## Bi5CuS8 [C2], (201) surface
r2SCAN+rVV10 results
surface energy per unit area: 0.47 J/m²

## Ti2Ta3B6 [Amm2], (111) slab
DFT (r2SCAN) results
surface energy per unit area: 3.38 J/m²

## CaGd2BeO5 [Pna21], (001) surface
DFT (r2SCAN) results
remark: may be polar
surface energy per unit area: 1.55 J/m²

## Sr2PdIn3 [Cm], (11-2) surface
DFT (r2SCAN) results
surface energy per unit area: 0.71 J/m²

## CaY5In3 [P6_3/mcm], (0001) slab
DFT (r2SCAN) results
surface energy per unit area: 1.07 J/m²

## Ba2HfTiO6 [P4mm], (101) slab
DFT (r2SCAN) results
surface energy per unit area: 1.34 J/m²

## MgGa2SnAs4 [I-4], (110) slab
DFT (r2SCAN) results
remark: may be polar
surface energy per unit area: 0.71 J/m²

## Hg2Cd2ZnSe5 [I-4m2], (100) surface
r2SCAN+rVV10 results
surface energy per unit area: 0.41 J/m²

## Ti4AlN2 [Cmcm], (130) slab
DFT (r2SCAN) results
surface energy per unit area: 1.85 J/m²

## Pd13Al2 [C2/m], (010) slab
DFT (r2SCAN) results
surface energy per unit area: 1.71 J/m²

## ordered GaSb0.875As0.125 [F-43m], (331) slab
r2SCAN+rVV10 results
surface energy per unit area: 0.83 J/m²

## Ta2Mn3Ir [R-3m], (10-14) slab
DFT (r2SCAN) results
surface energy per unit area: 2.46 J/m²

## Y8Sc7MoO24 [P-1], (01-1) slab
DFT (r2SCAN) results
remark: may be polar
surface energy per unit area: 1.69 J/m²

## Sr2BeO3 [Cmce], (100) surface
r2SCAN+rVV10 results
surface energy per unit area: 1.12 J/m²

## Na4ThMo4O16 [I4_1/a], (100) slab
DFT (r2SCAN) results
surface energy per unit area: 0.51 J/m²

## mercury(I) tungstate [C2/c], (010) slab
DFT (r2SCAN) results
surface energy per unit area: 0.23 J/m²